We ran DFT-HSE06 on interstitial O in amorphous In-Ga oxide (In:Ga = 1:1) (at a site where it rests at charge 0 as a peroxide ion, with O bonded to Ga at 1.89 Å, In at 2.21 Å, and O bonded to In at 2.15 Å, Ga at 2.27 Å, In at 2.37 Å) (remark: a learned potential made the glass; not checked against measurements, and a related check on crystals missed; the RPA puts such levels lower in energy; one site in one model) and found that its E_CBM - E(0/2-) is 1.21 eV.
We ran HISS on interstitial O2 in an amorphous In–Ga–Zn oxide with atomic ratio In:Ga:Zn = 3:1:1 (adjacent to a void, where the charge 0 state is a triplet O2 molecule with no metal bound to either O) (remark: a learned potential made the glass; not checked against measurements, and a related check on crystals missed; one site in one model; includes a lasting rearrangement of the glass) and found that its E_CBM - E(0/2-) is 0.98 eV and its E_CBM - E(1-/2-) is 1.17 eV.
When Cl-doped amorphous Ga-Zn-O (one Cl_O, Ga:Zn = 1:1) (per-site values, averaged) is calculated with DFT-r2SCAN (remark: a learned potential made the glass; not checked against measurements; some of its traps are shallow in r2SCAN, and may ionise in a larger cell), the E_CBM - E(1+/1-) is -0.36 eV.
We ran DD-PBE0 on a single F-for-O substitution in an amorphous InGaZnO4 model obtained by cooling at 270 K ps⁻¹ (O site originally coordinated by two Ga at 1.90 and 2.04 Å and two In at 2.12 and 2.30 Å) (remark: a learned potential made the glass; not checked against measurements; one site in one model; one of its charges may have a lower form; includes a lasting rearrangement of the glass) and found that its E_CBM - E(1+/1-) is -0.60 eV.
When interstitial O in amorphous In-Ga-Zn oxide (In:Ga:Zn = 4:1:1) (at a site where it rests at charge 0 as a peroxide ion, with O bonded to In at 2.15 Å, In at 2.37 Å, and O bonded to In at 2.15 Å, In at 2.28 Å, In at 2.38 Å) is calculated with HSE06 (relaxed in HSE06) (remark: a learned potential made the glass; not checked against measurements, and a related check on crystals missed; the RPA puts such levels lower in energy; one site in one model; includes a lasting rearrangement of the glass), the E_CBM - E(0/2-) is 0.84 eV.
When interstitial H in amorphous In-Sn-Zn oxide (In:Sn:Zn = 3:1:2) (mean over samples) is calculated with HISS (remark: a learned potential made the glass; not checked against measurements; some of its traps are shallow in r2SCAN, and may ionise in a larger cell), the defect level +1/-1 below EC (positive = below the CBM), with each charge state at its minimum-energy site is -0.44 eV.
We ran HSE06 (relaxed in HSE06) on O_i defect in amorphous In-Ga-Zn oxide, cation ratio In:Ga:Zn = 3:2:1 (where it rests as peroxide at charge 0, bond lengths O–In 2.11, 2.34, 2.56 Å on one oxygen end and O–In 2.17, 2.26, 2.31 Å on the other) (remark: a learned potential made the glass; not checked against measurements, and a related check on crystals missed; one site in one model; includes a lasting rearrangement of the glass) and found that its E_CBM - E(0/1-) is 0.75 eV.
We ran HISS on interstitial O in amorphous In-Ga-Zn oxide (In:Ga:Zn = 2:1:2) (at a site where it rests at charge 0 as a peroxide ion, with O bonded to Zn at 1.99 Å, Zn at 2.05 Å, and O bonded to Ga at 2.10 Å, In at 2.24 Å, Zn at 2.25 Å) (remark: a learned potential made the glass; not checked against measurements, and a related check on crystals missed; one site in one model) and found that its E_CBM - E(0/2-) is 1.27 eV and its E(0/2-) - E_VBM is 1.87 eV.